Simulation summary

We ran r²SCAN+rVV10//rev-vdW-DF2 on the reaction Ru(Me-amd)2* + H* → Ru(Me-amd)* + HMe-amd* on Ru(10-15) (HMe-amd: N,N'-dimethylacetamidine, Me-amd: N,N'-dimethylacetamidinate) (remark: this method puts whole depositions too far uphill) and found that its reaction energy (each species adsorbed separately) is -0.04 eV. We ran rev-vdW-DF2 on an anti-aligned PtS2 bilayer in the AbC AcB registry (2 GPa pressure applied perpendicular to the layers, first letter is the lowest site, anion sites in capitals) (remark: not checked against measurements) and found that its electrostatic potential step (vacuum above minus below) is 137.0 mV, its interlayer shear mode of rigid layers is 25.9 cm-1, its interlayer breathing mode of rigid layers is 41.9 cm-1 and its mean electrostatic potential at the upper layer's atoms minus the lower's is 125.9 mV. When oxygen interstitial near the heterointerface of an amorphous Al2O3 film on amorphous InGaZnO4 (3.9 Å into the amorphous InGaZnO4 from interface 1, bonded to 1 Ga + 2 O at charge +2, bonded to 1 Ga + 2 In at charge -2) is calculated with HISS (remark: one site in one model; its depth differs with its charge; the same calculation in HSE06 missed its lab check), the effective correlation energy U (charge +1) is 0.63 eV and the effective correlation energy U (charge 0) is 0.40 eV. When an In atom (with a share of the trapped electrons; neighbours O at 2.06, 2.09 and 2.25 Å; nearest metal In at 2.76 Å; 2.13 Å from the defect) at an O vacancy holding one H (charge -1; as H on metal; the missing O was bonded to 2 In and 2 Zn; nearest metals In at 1.5 Å, In at 2.1 Å, Zn at 2.5 Å, Zn at 2.6 Å and Ga at 3.9 Å) in amorphous InGaZnO4 with a low mass density of 5.24 g cm⁻³ is calculated with r²SCAN ΔSCF (remark: not checked against measurements; a learned potential made the glass; metals trap two of the electrons, and in HSE06 such forms are almost never as stable as charge +1; without the cell's charged background, about 0.2 eV higher per unit of positive charge), the core-level In 3d binding-energy shift (relative to its element's mean in the defect-free film) is 0.21 eV. We ran rev-vdW-DF2 on SiO adsorbed on Mo(111) and found that its shortest bond from adsorbate O to surface Mo is 1.96 Å, its shortest bond from adsorbate Si to surface Mo is 2.56 Å and its O-Si bond length within the adsorbate is 1.70 Å. We ran DFT-PBEsol on the band of the torsion of OH bonded to Hf (mixed with the Hf-O stretch of OH bonded to Hf; one mode per cell) at the reacting site before the step OH* + EtSH → SEt* + H2O on hydroxylated m-HfO2(-111) with 2.3 terminal and 2.3 bridging OH groups per nm² (A_cell = 1.3 nm²) (remark: not checked against measurements) and found that its infrared intensity (per cell, field normal to the surface) is 41 km/mol. We ran r²SCAN + transition-state theory with a kT/h prefactor on a Si dangling bond (backed by two Si and one Ge, a model of the Pb1 centre) near the interface of SiO2 on Si0.5Ge0.5(001) strained to Si (1.0 Å into the Si0.5Ge0.5 from interface 1, total charge 0, reaction: Si-H → bare Si + H in a nearby bond) (remark: one path at one site in one model; the same calculation in HSE06 missed its lab check) and found that its log10 of the zero-point-corrected forward rate per second (at 125 °C) is -18.8, its log10 of the zero-point-corrected forward rate per second (at 400 °C) is -5.6, its log10 of the zero-point-corrected reverse rate per second (at 125 °C) is 5.5 and its log10 of the zero-point-corrected reverse rate per second (at 400 °C) is 8.8. We ran r²SCAN+rVV10//rev-vdW-DF2 on the dissociation step *CH3CH(CH2)NC(CH3)NCH(CH3)CH3 → *CH3CH(CH3)NC(CH3)N + *CH3CHCH2 on the (110) facet of NiAl terminated by both Al and Ni (remark: not checked against measurements) and found that its reaction energy (each species adsorbed separately) is -0.30 eV.